Computed values

rVV10 run on FeSnPb2O6 (R3) (remark: doubtful: the cell and its end members may not have kept one structure) finished: E_mix (ref. FePbO3 and SnPbO3, both R-3) = 36.20 meV per atom